DFT results

Formula & Space group & System & Functional & Remark & Surface energy [J/m²] & lab value \\
\hline
tetragonal Y$_{5}$PtZn$_{4}$(101) surface & P4/mmm & 13.8 Å film & HSEsol & doubtful: it includes the strain energy of another functional's geometry & 1.39 & - \\
monoclinic Al$_{2}$O$_{3}$(001) surface & P2$_{1}$/c & 10.1 Å film & DFT-r2SCAN & - & 1.44 & Al2O3 (phase not stated): mean surface energy 0.905 J/m² (face) \\
orthorhombic Li$_{2}$O(010) surface & Pnma & 6.2 Å film & rigid-ion Morse (force field) & - & 0.92 & - \\
orthorhombic Fe$_{3}$PtPd$_{2}$(110) surface & Pmmm & 4.3 Å film & DFT-r2SCAN & doubtful: it includes the strain energy of another functional's geometry & 1.75 & - \\
hexagonal Sc$_{3}$Ru$_{3}$Ge$_{2}$Si(10-10) surface & P-62m & 12.0 Å film & WC & doubtful: it includes the strain energy of another functional's geometry & 2.19 & - \\
tetragonal BaMgAu$_{2}$Ga(100) surface & I-4m2 & 8.9 Å film & DFT-PBEsol & - & 0.82 & - \\
tetragonal MnFe$_{2}$Ni$_{3}$(101) surface & P4/mmm & 9.5 Å film & DFT-PBEsol & - & 2.85 & - \\
Mg4Pd2GaAl & P-6m2 & (11-20) surface, 10.9 Å film & DFT-PBEsol & - & 1.22 & - \\